First-principles data

harmonic transition-state theory on optB88-vdW//rev-vdW-DF2 predicts that the reaction Ni(CH3CH(CH3)NC(CH3)NC(CH3)CH3)* → Ni* + CH3CH(CH3)NC(CH3)NC(CH3)CH3* on Al-terminated NiAl(100) (remark: the same calculation in rev-vdW-DF2 missed its lab check on barriers; an earlier saddle may be higher) has a log10 of the forward rate constant in s⁻¹ (200 °C) of 2.0, a log10 of the forward rate constant in s⁻¹ (300 °C) of 3.8, a log10 of the forward rate constant in s⁻¹ (400 °C) of 5.1 and a log10 of the backward rate constant in s⁻¹ (300 °C, per site at unit coverages) of 1.1.
harmonic transition-state theory on optB88-vdW//rev-vdW-DF2 predicts that the reaction Rh(acac)(cod)* → Rh(acac)* + cod* on Rh(111) precovered with 0.6 acac per nm² (1.57 nm² cell, acac: acetylacetonate, cod: 1,5-cyclooctadiene) (remark: the same calculation in rev-vdW-DF2 missed its lab check on clean surfaces' barriers; DFT didn't follow the whole path; may be too fast, as any rise to the separated fragments isn't counted) has a log10 of the forward rate constant in s⁻¹ (200 °C) of -3.1, a log10 of the forward rate constant in s⁻¹ (300 °C) of 0.1, a log10 of the forward rate constant in s⁻¹ (400 °C) of 2.3 and a log10 of the reaction probability per collision from the gas (300 °C, if the layer doesn't block it) of 0.0.
harmonic transition-state theory on rev-vdW-DF2 predicts that the Si₂Cl₆* → 2SiCl₃* step on Si-terminated NbSi₂(101̄2) + 5.2 Br/nm² (1.53 nm² cell) (remark: this method missed its lab check on clean surfaces' barriers; the surface itself rearranges; the barrier may be too low, as DFT didn't follow the whole path; may be too fast, as any rise to the separated fragments isn't counted) has a log10 of the forward rate constant in s⁻¹ (200 °C) of -3.5, a log10 of the forward rate constant in s⁻¹ (300 °C) of -0.7 and a log10 of the forward rate constant in s⁻¹ (400 °C) of 1.3.
harmonic transition-state theory on RPBE//rev-vdW-DF2 predicts that the reaction Al(CH3CH(CH2)CH3)2(acac)* → Al(CH3CH(CH2)CH3)2* + acac* on Al/Cu-terminated η2-CuAl(001) (axes b < c < a) (acac: acetylacetonate) (remark: only an estimate, as no saddle converged) has a log10 of the forward rate constant in s⁻¹ (200 °C) of -1.2, a log10 of the forward rate constant in s⁻¹ (300 °C) of 1.5, a log10 of the forward rate constant in s⁻¹ (400 °C) of 3.3, a log10 of the backward rate constant in s⁻¹ (300 °C, per site at unit coverages) of 2.4 and a log10 of the reaction probability per collision from the gas (300 °C) of -18.2.
harmonic transition-state theory on RPBE//rev-vdW-DF2 gives Mo(PF₃)₃(ads) → Mo(PF₃)₂(ads) + PF₃(ads) on Mo/Si-terminated t-MoSi₂(110) (remark: a ligand is bound by another atom than usual; no saddle, and the path may rise further) a log10 of the forward rate constant in s⁻¹ (200 °C) of 12.4, a log10 of the forward rate constant in s⁻¹ (300 °C) of 12.5, a log10 of the forward rate constant in s⁻¹ (400 °C) of 12.5 and a log10 of the backward rate constant in s⁻¹ (300 °C, per site at unit coverages) of 11.6.
harmonic transition-state theory on RPBE//rev-vdW-DF2 gives the reaction SiHC(CH3)(NCH3)2* → Me-amd* + SiH* on Ni(111) (Me-amd: N,N'-dimethylacetamidinate) a log10 of the forward rate constant in s⁻¹ (200 °C) of 12.6, a log10 of the forward rate constant in s⁻¹ (300 °C) of 12.7, a log10 of the forward rate constant in s⁻¹ (400 °C) of 12.7 and a log10 of the backward rate constant in s⁻¹ (300 °C, per site at unit coverages) of -3.9.
harmonic transition-state theory on rev-vdW-DF2 predicts that the decomposition of surface-bound (CH₃)₃CNH₂ to surface-bound CH₃C(CH₂)(CH₃)NH₂ and H on Mo(110) with 10.7 coadsorbed CO per nm² (1.12 nm² cell) (remark: this method missed its lab check on clean surfaces' barriers; may be too fast, as any rise to the separated fragments isn't counted) has a log10 of the forward rate constant in s⁻¹ (200 °C) of 3.4, a log10 of the forward rate constant in s⁻¹ (300 °C) of 4.5 and a log10 of the forward rate constant in s⁻¹ (400 °C) of 5.2.
harmonic transition-state theory on RPBE//rev-vdW-DF2 gives the reaction Si2H6* → 2 SiH3* on Ni/Si-terminated NiSi(111) precovered with 1.9 dmap per nm² (1.54 nm² cell, dmap: 1-dimethylamino-2-propoxide) (remark: an adsorbed state may be short-lived; the layer has a lower arrangement that the search missed; the reactant is unbound in this method, so this means little) a log10 of the forward rate constant in s⁻¹ (200 °C) of 5.9, a log10 of the forward rate constant in s⁻¹ (300 °C) of 7.0 and a log10 of the forward rate constant in s⁻¹ (400 °C) of 7.8.
harmonic transition-state theory on rev-vdW-DF2 gives the reaction Ir(chd)* → Ir* + chd* on Ir(100) (chd: 1,3-cyclohexadiene) (remark: this method missed its lab check on barriers; the barrier may be too low, as DFT didn't follow the whole path; the saddle is mainly another motion than the bond's breaking) a log10 of the forward rate constant in s⁻¹ (200 °C) of 1.1, a log10 of the forward rate constant in s⁻¹ (300 °C) of 3.1, a log10 of the forward rate constant in s⁻¹ (400 °C) of 4.4 and a log10 of the backward rate constant in s⁻¹ (300 °C, per site at unit coverages) of 2.8.
harmonic transition-state theory on optB88-vdW//rev-vdW-DF2 predicts that the reaction SiH3N(CH3)2* → N(CH3)2* + SiH3* on Ru/Si-terminated CsCl-type RuSi(110) precovered with 7.2 Cl per nm² (0.97 nm² cell) (remark: the same calculation in rev-vdW-DF2 missed its lab check on clean surfaces' barriers; the surface itself rearranges; the layer rearranges into a higher form than its reference, and a lower one may exist; the barrier may be too high, as the path starts above the reactants' lowest state; only an estimate, as no saddle converged; may be too fast, as any rise to the separated fragments isn't counted) has a log10 of the forward rate constant in s⁻¹ (200 °C) of -20.6, a log10 of the forward rate constant in s⁻¹ (300 °C) of -15.1 and a log10 of the forward rate constant in s⁻¹ (400 °C) of -11.1.
harmonic transition-state theory on optB88-vdW//rev-vdW-DF2 predicts that breakdown of Co(CH₂CHCH₂)(CO)₃ already adsorbed on Co/Si-terminated CoSi₂(110) into Co(CO)₃* and CH₂CHCH₂* (remark: the same calculation in rev-vdW-DF2 missed its lab check on barriers; an adsorbed state has a lower form, perhaps behind a barrier; the path may rise further; only an estimate, as no saddle converged; further bonds break past the saddle) has a log10 of the forward rate constant in s⁻¹ (200 °C) of 11.3, a log10 of the forward rate constant in s⁻¹ (300 °C) of 11.4 and a log10 of the forward rate constant in s⁻¹ (400 °C) of 11.6.
harmonic transition-state theory on r²SCAN+rVV10//rev-vdW-DF2 gives the reaction Sc(N(CH3)2)2* → Sc(N(CH3)2)* + N(CH3)2* on Sc/Si-terminated ScSi(010) (axes c < a < b) (remark: the same calculation in rev-vdW-DF2 missed its lab check on barriers; the saddle has no imaginary mode on a rigid slab) a log10 of the forward rate constant in s⁻¹ (200 °C) of 0.5, a log10 of the forward rate constant in s⁻¹ (300 °C) of 2.7, a log10 of the forward rate constant in s⁻¹ (400 °C) of 4.3 and a log10 of the backward rate constant in s⁻¹ (300 °C, per site at unit coverages) of 10.7.
harmonic transition-state theory on r²SCAN+rVV10//rev-vdW-DF2 predicts that C₂H₆_ads → C₂H₅_ads + H_ads on aluminum-terminated Ni₂Al₃(101̄1) (remark: the same calculation in rev-vdW-DF2 missed its lab check on barriers) has a log10 of the forward rate constant in s⁻¹ (200 °C) of 0.8, a log10 of the forward rate constant in s⁻¹ (300 °C) of 2.6, a log10 of the forward rate constant in s⁻¹ (400 °C) of 3.8, a log10 of the backward rate constant in s⁻¹ (300 °C, per site at unit coverages) of -1.2 and a log10 of the reaction probability per collision from the gas (300 °C) of -9.2.
harmonic transition-state theory on r²SCAN+rVV10//rev-vdW-DF2 gives the surface reaction BH₃_ads → BH₂_ads + H_ads on Ru(101̄5) with 11.8 × 10¹⁴ cm⁻² of preadsorbed B (1.35 nm² cell) (remark: the same calculation in rev-vdW-DF2 missed its lab check on clean surfaces' barriers) a log10 of the forward rate constant in s⁻¹ (200 °C) of 11.9, a log10 of the forward rate constant in s⁻¹ (300 °C) of 12.2, a log10 of the forward rate constant in s⁻¹ (400 °C) of 12.4, a log10 of the backward rate constant in s⁻¹ (300 °C, per site at unit coverages) of 10.0 and a log10 of the reaction probability per collision from the gas (300 °C) of 0.0.
harmonic transition-state theory on optB88-vdW//rev-vdW-DF2 predicts that W(CH₃)₂(CH)* → W(CH₃)(CH)* + CH₃* on W(110) (remark: the same calculation in rev-vdW-DF2 missed its lab check on barriers; an earlier saddle may be higher) has a log10 of the forward rate constant in s⁻¹ (200 °C) of 6.6, a log10 of the forward rate constant in s⁻¹ (300 °C) of 7.7, a log10 of the forward rate constant in s⁻¹ (400 °C) of 8.4 and a log10 of the backward rate constant in s⁻¹ (300 °C, per site at unit coverages) of 6.6.
harmonic transition-state theory on RPBE//rev-vdW-DF2 gives the dissociation of adsorbed SiH₃Cl into adsorbed SiH₂Cl and H on Cl-covered, Si-terminated tetragonal WSi₂(112) (8.0 Cl nm⁻²) (1.24 nm² cell) (remark: the surface itself rearranges; the layer has a lower arrangement that the search missed; the layer rearranges into a higher form than its reference, and a lower one may exist; may include a further rebuilding of the surface; the reactant is unbound in this method, so this means little) a log10 of the forward rate constant in s⁻¹ (200 °C) of -7.3, a log10 of the forward rate constant in s⁻¹ (300 °C) of -4.0 and a log10 of the forward rate constant in s⁻¹ (400 °C) of -1.6.
harmonic transition-state theory on r²SCAN+rVV10//rev-vdW-DF2 gives the reaction Sc(cyclo[CCHCHCHCH])CpCl* → ScCpCl* + cyclo[CCHCHCHCH]* on Al/Sc-terminated Al3Sc(111) (remark: the same calculation in rev-vdW-DF2 missed its lab check on barriers; an adsorbate's ring lies on the surface, and has nearly left its metal) a log10 of the forward rate constant in s⁻¹ (200 °C) of 5.5, a log10 of the forward rate constant in s⁻¹ (300 °C) of 6.8 and a log10 of the forward rate constant in s⁻¹ (400 °C) of 7.7.
harmonic transition-state theory on rev-vdW-DF2 predicts that the dissociation of adsorbed SiCl₄ into adsorbed SiCl₃ and Cl on PF₃-precovered Co/Si-terminated CoSi(100) (3.4 PF₃/nm²) (1.17 nm² cell) (remark: this method missed its lab check on clean surfaces' barriers; DFT didn't follow the whole path; may be too fast, as any rise to the separated fragments isn't counted) has a log10 of the forward rate constant in s⁻¹ (200 °C) of 7.0, a log10 of the forward rate constant in s⁻¹ (300 °C) of 7.8 and a log10 of the forward rate constant in s⁻¹ (400 °C) of 8.4.
harmonic transition-state theory on rev-vdW-DF2 predicts that SiCl₂* → SiCl* + Cl* on Si-terminated Mo₃Si(110) with 4.4 Cl nm⁻² preadsorbed (1.35 nm² cell) (remark: this method missed its lab check on clean surfaces' barriers) has a log10 of the forward rate constant in s⁻¹ (200 °C) of 7.9, a log10 of the forward rate constant in s⁻¹ (300 °C) of 8.8, a log10 of the forward rate constant in s⁻¹ (400 °C) of 9.4 and a log10 of the backward rate constant in s⁻¹ (300 °C, per site at unit coverages) of 7.7.
harmonic transition-state theory on RPBE//rev-vdW-DF2 gives breakdown of AlH(CH₃)₂Cl already adsorbed on Al/Ru-terminated RuAl(110) into AlH(CH₃)Cl* and CH₃* (remark: only an estimate, as no saddle converged; further bonds break past the saddle) a log10 of the forward rate constant in s⁻¹ (200 °C) of 11.9, a log10 of the forward rate constant in s⁻¹ (300 °C) of 12.0, a log10 of the forward rate constant in s⁻¹ (400 °C) of 12.1 and a log10 of the backward rate constant in s⁻¹ (300 °C, per site at unit coverages) of 4.6.
harmonic transition-state theory on optB88-vdW//rev-vdW-DF2 predicts that the dissociation of adsorbed Rh(CH₂CHCH₂)(CO) into adsorbed Rh(CO) and CH₂CHCH₂ on the Al/Rh-terminated RhAl(110) surface bearing 4.9 AlCl per nm² (1.01 nm² cell) (remark: the same calculation in rev-vdW-DF2 missed its lab check on clean surfaces' barriers; an adsorbed state may be short-lived) has a log10 of the forward rate constant in s⁻¹ (200 °C) of 8.2, a log10 of the forward rate constant in s⁻¹ (300 °C) of 9.1 and a log10 of the forward rate constant in s⁻¹ (400 °C) of 9.7.
harmonic transition-state theory on optB88-vdW//rev-vdW-DF2 gives Mo(NH₂)(CO)₅* dissociation to Mo(NH₂)(CO)₄* + CO* on β-Mo₂N(001) (Mo/N termination) (remark: the same calculation in rev-vdW-DF2 missed its lab check on barriers; only an estimate, as no saddle converged) a log10 of the forward rate constant in s⁻¹ (200 °C) of 11.9, a log10 of the forward rate constant in s⁻¹ (300 °C) of 12.1 and a log10 of the forward rate constant in s⁻¹ (400 °C) of 12.2.
harmonic transition-state theory on optB88-vdW//rev-vdW-DF2 predicts that the surface reaction ZrF₄* + SiCl₃* → ZrF₃* + SiCl₃F* on the Si-terminated ZrSi₂(021) surface (axes c < a < b) (remark: the same calculation in rev-vdW-DF2 missed its lab check on barriers; further bonds break past the saddle) has a log10 of the forward rate constant in s⁻¹ (200 °C, per site at unit coverages) of 1.2, a log10 of the forward rate constant in s⁻¹ (300 °C, per site at unit coverages) of 3.3, a log10 of the forward rate constant in s⁻¹ (400 °C, per site at unit coverages) of 4.8 and a log10 of the backward rate constant in s⁻¹ (300 °C, per site at unit coverages) of 10.1.
harmonic transition-state theory on RPBE//rev-vdW-DF2 predicts that the reaction Rh(CH2CHCH2)(CO)2* → Rh(CH2CCH2)(CO)2* + H* on Si-terminated MnP-type RhSi(011) (axes b < a < c) precovered with 7.6 CH3 per nm² (1.58 nm² cell) (remark: the layer rearranges into a higher form than its reference, and a lower one may exist; the barrier may be far too high, as the path may not begin at the reactant's lowest pose; the search may have missed a lower arrangement of the layer; the barrier may be too low, as DFT didn't follow the whole path; may be too fast, as any rise to the separated fragments isn't counted; the reactant is unbound in this method, so this means little) has a log10 of the forward rate constant in s⁻¹ (200 °C) of -0.7, a log10 of the forward rate constant in s⁻¹ (300 °C) of 2.0 and a log10 of the forward rate constant in s⁻¹ (400 °C) of 3.9.